Q: What does r2SCAN+SOC give for lutetium tritelluride (LuTe3) (space group Cmcm) (remark: The undoped crystal's own electrons and holes change the coefficient by 10 μV/K or more up to 10²⁰ per cm³ at 300 K, up to 10²¹ at 600 K and up to 10²¹ at 900 K, and the second set's often at heavier doping and lower temperature too. Those values, of which some even have their sign reversed, hang on the overlap, and on giving electrons and holes the same relaxation time. r2SCAN can close a real gap)?
A: The Seebeck coefficient at zero doping and T = 300 K is -4 μV K⁻¹, the Seebeck coefficient at zero doping and T = 600 K is -7 μV K⁻¹ and the Seebeck coefficient at zero doping and T = 900 K is -10 μV K⁻¹.

Task: estimate the r2SCAN+SOC result for Ta2CrB2 (space group P4/mbm) (remark: The undoped crystal's own electrons and holes change the coefficient by 10 μV/K or more up to 10²¹ per cm³ at 300 K, up to 10²¹ at 600 K and up to 10²¹ at 900 K, and the second set's often at heavier doping and lower temperature too. Those values hang on the overlap, and on giving electrons and holes the same relaxation time. r2SCAN can close a real gap).
Answer: intrinsic Saa(300 K) -8 μV K⁻¹, intrinsic Saa(600 K) -10 μV K⁻¹, intrinsic Saa(900 K) -13 μV K⁻¹, undoped c-axis Seebeck coefficient at 300 K 22 μV K⁻¹, undoped c-axis Seebeck coefficient at 600 K 28 μV K⁻¹ and undoped c-axis Seebeck coefficient at 900 K 25 μV K⁻¹